Relaxed structures from a DFT study of an ordered monolayer of the phosphonic acid C7H9O3P (R-PO(OH)2 → RPO3H* + ½ H2, R = benzyl) on bare W(110)

They can include metastable forms, forms that only their symmetry keeps from distorting, and reference structures, such as a clean host or a free molecule. Many lattices were held, and may come from another functional. Learned potentials proposed many of the starting structures, and made any amorphous part.

A slab (14 C, 16 H, 6 O, 2 P and 24 W atoms), relaxed in rev-vdW-DF2 with the first 12 atoms held:
62
Lattice="5.4756 7.7436 0 -3.6504 2.5812 0 0 0 36" pbc="T T F"
W -1.825 1.291 1
W 0.913 1.291 1
W 0 3.872 1
W 2.738 3.872 1
W 1.825 6.453 1
W 4.563 6.453 1
W 0 0 3.235
W -0.913 2.581 3.235
W 1.825 2.581 3.235
W 0.913 5.162 3.235
W 3.65 5.162 3.235
W 2.738 7.744 3.235
W 0.912 1.291 5.49
W 0.002 3.874 5.473
W -0.911 6.452 5.477
W 1.829 6.457 5.495
W 0.916 9.037 5.491
W 3.646 9.03 5.476
W -3.643 2.582 7.673
W -0.916 2.574 7.658
W -1.823 5.159 7.713
W 0.911 5.165 7.664
W -0.005 7.736 7.677
W 2.73 7.735 7.744
O -0.897 2.467 9.813
O 1.685 2.541 9.935
O 3.48 5.074 9.901
O 0.994 5.464 9.963
O 2.673 7.509 9.956
H -2.35 2.514 10.111
O -3.315 2.89 10.097
H 0.291 6.212 10.059
P 0.393 1.899 10.42
P 2.445 6.073 10.42
H 1.196 9.336 11.615
C 0.05 2.114 12.183
H -0.465 3.094 12.191
H -0.887 5.347 12.186
C 2.262 5.925 12.215
H -0.731 1.358 12.374
H 1.797 4.931 12.351
H 1.491 6.67 12.486
C 1.053 9.082 12.669
C 3.459 6.055 13.125
H -2.389 1.805 13.182
C -1.274 5.084 13.177
C 1.041 2.107 13.313
C 2.132 9.178 13.551
H 0.585 5.461 14.186
C -0.446 5.14 14.301
C 3.33 5.702 14.477
C 0.559 1.792 14.593
H -0.484 1.489 14.709
H 2.376 5.333 14.857
C 1.997 8.822 14.891
C 0.76 8.372 15.354
C -0.93 4.816 15.568
H 2.849 8.893 15.572
C -2.263 4.43 15.712
H -0.266 4.86 16.435
H 0.635 8.075 16.399
H 0.99 1.588 16.696

A slab (14 C, 16 H, 6 O, 2 P and 24 W atoms), relaxed in rev-vdW-DF2 with the first 12 atoms held:
62
Lattice="-4.563 5.1624 0 -3.6504 -5.1624 0 0 0 36" pbc="T T F"
W -2.738 -3.872 1
W -6.388 -1.291 1
W -3.65 -1.291 1
W -0.913 -1.291 1
W -4.563 1.291 1
W -1.825 1.291 1
W -4.563 -2.581 3.235
W -1.825 -2.581 3.235
W -5.476 0 3.235
W -2.738 0 3.235
W 0 0 3.235
W -3.65 2.581 3.235
W -6.386 -1.289 5.491
W -3.651 -1.284 5.496
W -0.919 -1.289 5.486
W -7.297 1.287 5.483
W -4.555 1.287 5.484
W -1.83 1.293 5.476
W -4.555 -2.572 7.669
W -5.502 -0.024 7.723
W -2.773 -0.005 7.731
W -0.035 0.024 7.656
W -6.354 2.56 7.662
W -3.617 2.577 7.673
O -3.686 -5.063 9.941
O -5.69 -0.275 9.92
O -2.921 -0.247 9.883
O -3.738 2.879 9.915
O -4.201 -2.569 9.956
O -6.26 2.623 9.954
H -3.988 -3.585 10.066
H -4.76 2.708 10.055
P -2.896 -1.674 10.4
P -7.047 -0.753 10.397
H -1.997 0.842 11.858
H -5.14 0.91 11.999
C -3.157 -1.701 12.188
H -4.248 -1.515 12.238
C -7.099 -1.086 12.176
H -2.94 3.094 12.239
H -4.514 3.864 12.383
H -3.01 -2.753 12.492
C -2.032 0.506 12.9
C -5.515 0.749 13.016
C -2.514 -0.776 13.196
C -6.54 -0.18 13.243
H -4.959 -2.79 13.72
C -1.65 1.361 13.941
H -4.142 2.137 13.914
C -4.955 1.439 14.093
C -2.568 -1.182 14.54
C -6.996 -0.375 14.557
H -4.171 4.096 14.74
H -2.932 -2.185 14.779
C -1.738 0.961 15.273
C -5.389 1.215 15.398
C -2.19 -0.325 15.572
C -6.425 0.309 15.629
H -5.1 -3.512 16.072
H -4.924 1.753 16.229
H -2.259 -0.663 16.609
H -6.795 0.134 16.643

A slab (14 C, 16 H, 6 O, 2 P and 24 W atoms), relaxed in rev-vdW-DF2 with the first 12 atoms held:
62
Lattice="-8.2133 0 0 -0.9126 -5.1624 0 0 0 36" pbc="T T F"
W -8.213 -3.872 1
W -5.476 -3.872 1
W -2.738 -3.872 1
W -6.388 -1.291 1
W -3.65 -1.291 1
W -0.913 -1.291 1
W -7.301 -2.581 3.235
W -4.563 -2.581 3.235
W -1.825 -2.581 3.235
W -5.476 0 3.235
W -2.738 0 3.235
W 0 0 3.235
W -8.21 -3.867 5.497
W -5.47 -3.876 5.488
W -2.724 -3.886 5.484
W -6.404 -1.281 5.475
W -3.652 -1.295 5.492
W -0.923 -1.287 5.483
W -4.574 -2.583 7.604
W -9.112 -5.158 7.709
W -3.632 -5.133 7.746
W -7.303 -2.589 7.675
W -1.857 -2.539 7.698
W -5.456 -0.031 7.707
O -9.1 -5.035 9.794
O -3.718 -4.839 9.899
O -1.776 -2.591 9.929
O -5.335 -0.008 9.895
H -6.872 -3.803 10.087
O -7.527 -2.997 10.115
P -0.77 -3.642 10.415
H -3.013 -2.11 10.658
P -4.016 -0.166 10.696
O -3.804 -1.662 11.156
H -5.108 -3.29 11.835
C -5.291 -4.326 12.17
C -0.942 -4.021 12.173
H -8.675 -5.01 12.256
H -6.385 -4.429 12.259
H -2.027 -4.222 12.271
H -1.612 -1.382 12.685
C -8.686 -3.121 13.277
C -0.942 -1.814 13.434
C -4.708 -4.538 13.542
H -3.436 -2.8 13.452
H -5.005 -1.117 13.986
C -3.817 -3.604 14.084
H -7.491 -4.675 14.167
C -7.834 -3.645 14.258
C -4.298 -0.38 14.383
C -0.577 -1.07 14.555
H -0.957 -0.058 14.671
C -3.45 -3.654 15.432
C -7.45 -2.898 15.371
C -7.941 -1.603 15.527
C -3.961 -0.414 15.735
H -2.739 -2.92 15.82
H -6.775 -3.339 16.109
C -3.994 -4.63 16.268
H -4.397 -1.183 16.377
H -7.662 -1.001 16.396
H -3.73 -4.661 17.328

A slab (14 C, 16 H, 6 O, 2 P and 24 W atoms), relaxed in rev-vdW-DF2 with the first 12 atoms held:
62
Lattice="0 7.7436 0 -5.4756 0 0 0 0 36" pbc="T T F"
W -4.563 1.291 1
W -1.825 1.291 1
W -2.738 3.872 1
W 0 3.872 1
W -3.65 6.453 1
W -0.913 6.453 1
W -2.738 0 3.235
W 0 0 3.235
W -3.65 2.581 3.235
W -0.913 2.581 3.235
W -4.563 5.162 3.235
W -1.825 5.162 3.235
W -4.574 1.292 5.489
W -1.836 1.283 5.479
W -5.472 3.879 5.485
W -2.745 3.876 5.488
W -0.89 6.45 5.484
W -3.645 6.456 5.499
W -0.938 2.578 7.629
W -2.726 7.737 7.626
W -5.456 0.017 7.731
W -3.671 2.554 7.72
W -4.558 5.174 7.75
W -1.812 5.173 7.691
O -0.952 2.648 9.816
O -3.822 2.44 9.927
O -1.831 4.986 9.878
O -4.451 5.086 9.876
H -1.222 3.636 10.047
O -5.364 0.38 10.065
P -5.149 1.868 10.422
H -3.983 7.451 10.433
P -3.134 5.469 10.56
O -3.065 7.05 10.67
H -0.729 6.189 11.869
H -2.939 3.654 12.005
C -0.024 2.233 12.165
H -0.23 3.322 12.158
C -3.111 4.73 12.203
H -3.017 0.907 12.284
H -1.012 1.761 12.317
H -4.133 4.797 12.605
C -0.956 5.935 12.911
C -2.128 5.236 13.233
C -3.395 1.239 13.255
C -4.615 1.914 13.342
H -4.635 6.864 13.669
C -0.07 6.32 13.924
H -1.73 0.394 14.336
C -2.671 0.939 14.414
C -5.082 2.309 14.607
C -2.393 4.946 14.582
H -0.55 2.854 14.683
H -3.302 4.398 14.839
C -0.339 6.025 15.262
C -1.511 5.339 15.589
C -3.152 1.314 15.668
C -4.362 2.007 15.762
H -5.112 6.337 16.039
H -2.581 1.067 16.567
H -1.741 5.102 16.631
H -4.749 2.317 16.736

A slab (14 C, 16 H, 6 O, 2 P and 24 W atoms), relaxed in rev-vdW-DF2 with the first 12 atoms held:
62
Lattice="5.4756 7.7436 0 -3.6504 2.5812 0 0 0 36" pbc="T T F"
W -1.825 1.291 1
W 0.913 1.291 1
W 0 3.872 1
W 2.738 3.872 1
W 1.825 6.453 1
W 4.563 6.453 1
W 0 0 3.235
W -0.913 2.581 3.235
W 1.825 2.581 3.235
W 0.913 5.162 3.235
W 3.65 5.162 3.235
W 2.738 7.744 3.235
W -1.824 1.294 5.497
W -2.739 3.868 5.494
W 0.001 3.873 5.459
W 2.74 3.877 5.499
W 1.824 6.45 5.501
W 4.562 6.452 5.467
W -1.824 5.161 7.595
W 2.743 7.743 7.609
W -0.907 2.599 7.744
W 0.905 5.133 7.73
W 1.819 10.303 7.718
W 3.658 5.178 7.756
O -0.785 2.518 9.839
O 0.81 5.193 9.914
O 0.189 7.684 9.862
O 5.393 7.797 9.915
H 2.447 9.185 10.496
P -0.866 1.189 10.603
H 1.621 4.07 10.572
P 0.138 6.37 10.656
O 3.113 8.447 10.775
O 2.289 3.406 10.992
H 0.911 1.757 12.011
H 2.083 6.435 11.965
C -0.163 1.598 12.214
C 1.031 6.67 12.208
H 0.986 7.767 12.318
H -0.579 2.613 12.378
H 1.104 3.995 12.963
H 2.994 8.207 13.246
C -0.362 0.799 13.477
C 0.598 6.026 13.501
C 0.709 4.651 13.741
C 3.856 8.095 13.904
H -1.944 3.632 14.049
C -2.928 3.268 14.359
H 3.729 5.346 14.366
C 0.162 6.854 14.542
C 0.387 4.126 14.995
H 0.494 3.054 15.174
C 3.689 7.574 15.189
H 2.694 7.253 15.509
C -3.095 2.755 15.645
C -0.141 6.336 15.801
C -0.034 4.964 16.03
C 4.771 7.491 16.067
H -2.234 2.686 16.314
H -0.473 7.008 16.597
H -0.267 4.548 17.014
H 4.633 7.093 17.076

A slab (14 C, 16 H, 6 O, 2 P and 28 W atoms), relaxed in rev-vdW-DF2 with the first 14 atoms held:
66
Lattice="4.563 10.3248 0 -3.6504 2.5812 0 0 0 36" pbc="T T F"
W -1.825 1.291 1
W -2.738 3.872 1
W 0 3.872 1
W -0.913 6.453 1
W 1.825 6.453 1
W 0.913 9.034 1
W 3.65 9.034 1
W 0 0 3.235
W -0.913 2.581 3.235
W -1.825 5.162 3.235
W 0.913 5.162 3.235
W 0 7.744 3.235
W 2.738 7.744 3.235
W 1.825 10.325 3.235
W -1.824 1.295 5.5
W -2.743 3.87 5.501
W 0 3.872 5.47
W -0.913 6.447 5.457
W 1.827 6.45 5.497
W 0.912 9.028 5.501
W 3.649 9.035 5.483
W -1.813 5.198 7.631
W 0.901 5.153 7.611
W -0.013 0.011 7.734
W -0.897 2.616 7.729
W 2.758 7.744 7.689
W 1.824 10.313 7.664
W -0.007 7.709 7.759
O -3.608 2.567 9.883
O -1.044 2.708 9.901
O 2.932 7.761 9.947
O 0.11 7.913 9.858
O 1.753 9.988 10.034
H 2.493 9.294 10.139
P 0.315 9.32 10.418
H 0.353 2.49 10.465
P -2.364 3.111 10.589
O -2.375 4.693 10.716
H 1.702 5.368 11.214
C 0.381 9.116 12.21
H 2.241 11.693 12.16
C -2.266 2.463 12.267
C 1.616 5.704 12.252
H -0.444 5.113 12.381
H 1.034 8.232 12.352
H -1.241 2.69 12.605
H 0.916 9.971 12.651
C 0.404 5.536 12.926
C 2.702 6.316 12.895
H 3.575 9.075 13.07
C -3.254 2.976 13.282
C 3.816 9.987 13.62
H -2.136 4.769 13.699
C 0.649 1.586 13.976
C 2.554 6.731 14.227
C 0.268 5.951 14.252
H -0.256 9.791 14.738
C 2.984 10.397 14.664
H -0.684 5.842 14.777
C 1.35 6.545 14.905
H 2.114 9.789 14.929
C -0.189 2.01 15.008
C -1.3 1.244 15.369
H 0.024 2.947 15.528
H 1.251 6.879 15.941
H -1.955 1.57 16.18

A slab (14 C, 16 H, 6 O, 2 P and 28 W atoms), relaxed in rev-vdW-DF2 with the first 14 atoms held:
66
Lattice="4.563 10.3248 0 -3.6504 2.5812 0 0 0 36" pbc="T T F"
W -1.825 1.291 1
W -2.738 3.872 1
W 0 3.872 1
W -0.913 6.453 1
W 1.825 6.453 1
W 0.913 9.034 1
W 3.65 9.034 1
W 0 0 3.235
W -0.913 2.581 3.235
W -1.825 5.162 3.235
W 0.913 5.162 3.235
W 0 7.744 3.235
W 2.738 7.744 3.235
W 1.825 10.325 3.235
W -1.826 1.291 5.494
W -2.739 3.871 5.503
W 0.003 3.875 5.486
W 1.82 6.446 5.503
W -0.909 6.455 5.51
W 0.914 9.033 5.465
W 3.648 9.033 5.453
W 2.759 7.776 7.611
W 1.815 10.312 7.607
W -0.896 2.586 7.687
W -1.829 5.15 7.67
W 0.036 7.779 7.737
W 4.537 10.3 7.75
W 0.907 5.166 7.76
O -3.497 2.649 9.85
O -0.936 2.689 9.9
O 1.04 5.066 9.927
O -0.046 7.871 9.88
H 0.586 2.699 10.192
O -2.129 4.86 10.156
P -2.241 3.27 10.452
H 1.317 7.528 10.515
P 2.292 5.583 10.643
O 2.182 7.141 10.909
H 3.607 9.39 11.526
H -1.18 6.29 12.061
C -2.27 2.995 12.241
H -1.752 2.024 12.347
C -1.086 7.372 12.251
H -0.022 7.557 12.48
C 3.532 9.914 12.481
H -1.616 3.753 12.702
H 1.506 9.271 12.801
C 0.051 0.345 12.962
C 2.344 9.842 13.211
H 0.506 3.452 13.402
C 1.713 5.234 13.406
H 2.758 7.107 13.688
C 0.692 4.412 13.891
C 1.965 6.451 14.057
C -0.08 0.98 14.206
C 2.218 10.489 14.442
H -2.889 4.131 14.608
C 3.3 11.215 14.944
C -0.057 4.785 15.01
H 1.279 10.443 15
C 1.205 6.834 15.163
H -0.831 4.113 15.391
C 0.192 6.001 15.647
H 1.408 7.791 15.651
H -1.341 1.397 15.909
H -0.402 6.304 16.512

A slab (14 C, 16 H, 6 O, 2 P and 28 W atoms), relaxed in rev-vdW-DF2 with the first 14 atoms held:
66
Lattice="-9.1259 2.5812 0 -0.9126 -5.1624 0 0 0 36" pbc="T T F"
W -2.738 -3.872 1
W -9.126 -1.291 1
W -6.388 -1.291 1
W -3.65 -1.291 1
W -0.913 -1.291 1
W -7.301 1.291 1
W -4.563 1.291 1
W -7.301 -2.581 3.235
W -4.563 -2.581 3.235
W -1.825 -2.581 3.235
W -8.213 0 3.235
W -5.476 0 3.235
W -2.738 0 3.235
W 0 0 3.235
W -5.493 -3.862 5.469
W -2.732 -3.879 5.478
W -9.124 -1.297 5.497
W -6.392 -1.287 5.5
W -3.653 -1.286 5.479
W -0.899 -1.301 5.484
W -7.298 1.295 5.501
W -4.546 -2.602 7.642
W -2.744 0.004 7.587
W -7.284 -2.568 7.745
W -1.828 -2.569 7.7
W -8.214 -0.005 7.668
W -5.474 0.007 7.733
W -0.018 -0.006 7.731
O -4.511 -2.585 9.918
O -5.474 -0.188 9.902
O -0.136 -0.231 9.95
O -7.041 -2.326 9.978
O -1.864 -2.236 9.959
O -8.433 -0.021 9.996
H -3.565 -2.296 10.125
H -8.487 -0.999 10.189
P -5.748 -1.61 10.387
P -0.535 -1.62 10.436
H -2.324 -4.341 11.614
C -5.491 -1.709 12.176
C -0.448 -1.722 12.239
H -5.335 -2.791 12.331
H -4.519 -1.206 12.332
H -0.68 -2.769 12.5
H -8.503 0.989 12.483
C -2.562 -4.663 12.633
H -7.938 -2.738 12.736
C -1.281 -0.777 13.074
H -3.413 -2.769 13.179
C -6.481 -1.221 13.194
C -7.675 -1.922 13.415
C -3.199 -3.782 13.51
H -5.207 0.375 13.898
C -6.142 -0.172 14.058
C -1.612 -1.156 14.385
C -8.483 -1.618 14.511
H -9.397 -2.191 14.688
H -1.331 -2.149 14.735
C -3.518 -4.16 14.814
C -2.276 -0.284 15.247
C -6.953 0.14 15.151
C -8.113 -0.597 15.392
H -4.011 -3.452 15.486
H -6.666 0.951 15.824
H -2.523 -0.606 16.262
H -8.73 -0.377 16.266

A slab (7 C, 8 H, 3 O, 1 P and 16 W atoms), relaxed in rev-vdW-DF2 with the first 8 atoms held:
35
Lattice="3.6504 5.1624 0 -3.6504 2.5812 0 0 0 36" pbc="T T F"
W -1.825 1.291 1
W 0.913 1.291 1
W 0 3.872 1
W 2.738 3.872 1
W 0 0 3.235
W -0.913 2.581 3.235
W 1.825 2.581 3.235
W 0.913 5.162 3.235
W 0.913 1.291 5.499
W -0.001 3.868 5.51
W -0.91 6.452 5.486
W 1.823 6.452 5.458
W -3.647 2.58 7.6
W -1.811 5.174 7.686
W 0.928 5.181 7.692
W -0.931 2.559 7.759
O -0.735 2.675 9.902
O 1.836 2.723 9.903
O 0.633 4.903 10.106
H -0.322 5.287 10.142
P 0.534 3.316 10.45
H -0.025 0.707 11.156
C 0.372 0.67 12.176
H 0.338 6.263 12.235
C 0.513 3.23 12.251
H -0.462 3.652 12.563
H 1.294 3.92 12.618
C 0.558 7.175 12.795
C 0.701 1.853 12.853
C -2.591 1.932 14.095
C 1.212 1.764 14.158
H 1.222 6.121 14.565
H 1.48 2.681 14.692
C -2.266 3.106 14.778
H -1.859 3.057 15.791

A slab (7 C, 8 H, 3 O, 1 P and 16 W atoms), relaxed in rev-vdW-DF2 with the first 8 atoms held:
35
Lattice="-5.4756 0 0 -0.9126 -5.1624 0 0 0 36" pbc="T T F"
W -5.476 -3.872 1
W -2.738 -3.872 1
W -3.65 -1.291 1
W -0.913 -1.291 1
W -4.563 -2.581 3.235
W -1.825 -2.581 3.235
W -2.738 0 3.235
W 0 0 3.235
W -5.471 -3.876 5.492
W -2.752 -3.863 5.495
W -3.646 -1.299 5.477
W -0.912 -1.292 5.49
W -5.448 -0.012 7.601
W -3.635 -5.153 7.73
W -4.592 -2.564 7.744
W -1.825 -2.588 7.67
O -3.321 -5.006 9.881
O -4.519 -2.698 9.95
O -1.999 -2.752 10.073
H -1.116 -3.154 10.28
P -3.372 -3.586 10.439
H -4.241 -0.403 11.087
C -4.457 -0.173 12.135
C -3.411 -3.661 12.239
H -0.613 -1.575 12.193
H -2.47 -4.143 12.561
H -3.383 -2.62 12.605
C -4.595 -4.399 12.841
C -5.497 -0.86 12.772
C -0.306 -0.629 14.118
C -4.905 -4.16 14.19
H -1.119 -1.169 14.611
H -4.323 -3.421 14.749
C -5.94 -4.85 14.825
H -6.159 -4.649 15.876

A slab (7 C, 8 H, 3 O, 1 P and 16 W atoms), relaxed in rev-vdW-DF2 with the first 8 atoms held:
35
Lattice="5.4756 0 0 -1.8252 5.1624 0 0 0 36" pbc="T T F"
W 0.913 1.291 1
W 3.65 1.291 1
W 0 3.872 1
W 2.738 3.872 1
W 0 0 3.235
W 2.738 0 3.235
W -0.913 2.581 3.235
W 1.825 2.581 3.235
W 0.912 1.288 5.499
W 3.639 1.297 5.485
W 0.008 3.865 5.467
W 2.738 3.874 5.497
W -1.809 5.15 7.598
W 2.74 0.009 7.74
W 1.806 2.607 7.68
W 4.558 2.567 7.723
O 2.878 0.184 9.934
O 4.439 2.331 9.926
O 1.911 2.577 10.031
H 0.991 2.27 10.26
P 3.178 1.599 10.411
C 3.323 1.649 12.212
H 4.182 0.989 12.439
H 3.651 2.678 12.422
H 0.236 4.382 12.421
C 2.139 1.281 13.067
C -0.178 5.131 13.104
C 1.568 2.234 13.925
H 1.921 3.267 13.895
C -1.169 4.779 14.022
H 3.974 3.744 14.084
C 0.567 1.882 14.834
C 0.114 0.565 14.894
H 0.155 2.639 15.504
H 4.821 0.275 15.615
